First-principles data

1. Y2PtAuAl4 in No. 38: DFT-r2SCAN Al 3p electron count per atom (filled states) 2.3, barycentre of the filled part of the Al 3p band referenced to the Fermi energy -3.24 eV
2. Ba2Sr6Ni in No. 225: DFT-r2SCAN Ba 5p electron count per atom (filled states) 6.0, barycentre of the filled part of the Ba 5p band referenced to the Fermi energy -14.73 eV, Ni 3d electron count per atom (filled states) 9.2, barycentre of the filled part of the Ni 3d band referenced to the Fermi energy -1.42 eV
3. Al2WO6 in No. 162: DFT-r2SCAN Al 3p electron count per atom (filled states) 0.6, mean energy of the filled aluminum 3p states measured from the valence band edge -4.44 eV, W 5d electron count per atom (filled states) 3.0, mean energy of the filled tungsten 5d states measured from the valence band edge -4.71 eV, O 2p electron count per atom (filled states) 5.0, mean energy of the filled oxygen 2p states measured from the valence band edge -3.02 eV
4. BaPt6B3 in P1: DFT-r2SCAN Ba 5p electron count per atom (filled states) 6.0, barycentre of the filled part of the Ba 5p band referenced to the Fermi energy -13.01 eV, Pt 5d electron count per atom (filled states) 8.9, barycentre of the filled part of the Pt 5d band referenced to the Fermi energy -3.70 eV, B 2p electron count per atom (filled states) 2.5, barycentre of the filled part of the B 2p band referenced to the Fermi energy -4.98 eV
5. C14H10CdN12S2 in P21/c: r2SCAN+rVV10 Cd 4d electron count per atom (filled states) 10, mean energy of the filled cadmium 4d states measured from the valence band edge -7.06 eV, C 2p electron count per atom (filled states) 2.5, mean energy of the filled carbon 2p states measured from the valence band edge -5.43 eV, N 2p electron count per atom (filled states) 3.2, mean energy of the filled nitrogen 2p states measured from the valence band edge -4.46 eV
6. Sc2TiPt2In3 in No. 38: DFT-r2SCAN Sc 3d electron count per atom (filled states) 1.9, barycentre of the filled part of the Sc 3d band referenced to the Fermi energy -2.40 eV, Ti 3d electron count per atom (filled states) 2.8, barycentre of the filled part of the Ti 3d band referenced to the Fermi energy -2.06 eV, Pt 5d electron count per atom (filled states) 8.9, barycentre of the filled part of the Pt 5d band referenced to the Fermi energy -3.92 eV
7. Mg3PdAl3Sn2 in No. 189: DFT-r2SCAN Sn 5p electron count per atom (filled states) 3.6, barycentre of the filled part of the Sn 5p band referenced to the Fermi energy -2.92 eV
8. C14H8CdN4O4 in No. 14: r2SCAN+rVV10 N 2p electron count per atom (filled states) 3.4, mean energy of the filled nitrogen 2p states measured from the valence band edge -5.09 eV, H 1s electron count per atom (filled states) 0.7, mean energy of the filled hydrogen 1s states measured from the valence band edge -6.54 eV
9. Ni4AuSe8 in No. 216: DFT-r2SCAN Ni 3d electron count per atom (filled states) 8.6, barycentre of the filled part of the Ni 3d band referenced to the Fermi energy -2.88 eV, Au 5d electron count per atom (filled states) 9.5, barycentre of the filled part of the Au 5d band referenced to the Fermi energy -4.65 eV, Se 4p electron count per atom (filled states) 4.4, barycentre of the filled part of the Se 4p band referenced to the Fermi energy -3.85 eV
10. Sc3RhIn2AlGe2 in Amm2: DFT-r2SCAN Sc 3d electron count per atom (filled states) 1.9, barycentre of the filled part of the Sc 3d band referenced to the Fermi energy -2.24 eV, Rh 4d electron count per atom (filled states) 8.4, barycentre of the filled part of the Rh 4d band referenced to the Fermi energy -3.06 eV, In 5s electron count per atom (filled states) 1.0, barycentre of the filled part of the In 5s band referenced to the Fermi energy -6.87 eV
11. LaMnCuC in P4/nmm: DFT-r2SCAN Cu 3d electron count per atom (filled states) 9.7, barycentre of the filled part of the Cu 3d band referenced to the Fermi energy -3.11 eV, C 2p electron count per atom (filled states) 3.4, barycentre of the filled part of the C 2p band referenced to the Fermi energy -3.52 eV
12. CaGa6Al2 in No. 71: DFT-r2SCAN Ga 4s electron count per atom (filled states) 1.1, barycentre of the filled part of the Ga 4s band referenced to the Fermi energy -6.55 eV, Ga 4p electron count per atom (filled states) 2.3, barycentre of the filled part of the Ga 4p band referenced to the Fermi energy -3.60 eV, Al 3p electron count per atom (filled states) 1.8, barycentre of the filled part of the Al 3p band referenced to the Fermi energy -4.99 eV
13. Na3Ce2AcTe6 in C2/m: r2SCAN+rVV10 Te 5s electron count per atom (filled states) 1.7, mean energy of the filled tellurium 5s states measured from the valence band edge -10.46 eV, Te 5p electron count per atom (filled states) 4.7, mean energy of the filled tellurium 5p states measured from the valence band edge -2.06 eV
14. Ca3Pd2In9 in No. 71: DFT-r2SCAN Pd 4d electron count per atom (filled states) 9.4, barycentre of the filled part of the Pd 4d band referenced to the Fermi energy -2.96 eV, In 5s electron count per atom (filled states) 1.1, barycentre of the filled part of the In 5s band referenced to the Fermi energy -5.93 eV, In 5p electron count per atom (filled states) 2.4, barycentre of the filled part of the In 5p band referenced to the Fermi energy -2.87 eV
15. Zr5Ge2As2 in No. 64: DFT-r2SCAN Zr 4d electron count per atom (filled states) 3.1, barycentre of the filled part of the Zr 4d band referenced to the Fermi energy -2.37 eV, Ge 4s electron count per atom (filled states) 1.3, barycentre of the filled part of the Ge 4s band referenced to the Fermi energy -9.39 eV, Ge 4p electron count per atom (filled states) 3.0, barycentre of the filled part of the Ge 4p band referenced to the Fermi energy -3.31 eV
16. YAu in No. 62: DFT-r2SCAN Y 4d electron count per atom (filled states) 2.1, barycentre of the filled part of the Y 4d band referenced to the Fermi energy -2.41 eV, Au 5d electron count per atom (filled states) 9.6, barycentre of the filled part of the Au 5d band referenced to the Fermi energy -5.21 eV